MgRbH2F [P4/mmm, tetragonal], +0.75% strain applied along the [110] axis by PBEsol → static relative permittivity 9
K3HCl2 [P-3m1] by GAM → static relative permittivity 6
Na2K2SeTe [P4mm, tetragonal] by PBEsol → static relative permittivity 9
TiCs2F4Cl2 [C2/m, monoclinic], (001) plane strained biaxially by -0.8% by PBEsol → static relative permittivity 6
ScNbO4 [Cmc21] by PBEsol → static relative permittivity 26
Ba2MgS2Br2 [I4/mmm] by PBEsol → static relative permittivity 14
Zn3Mg2Se3S2 [Cm, monoclinic] by r2SCAN → static relative permittivity 8
SbNO [Cc, monoclinic] by r2SCAN → static relative permittivity 7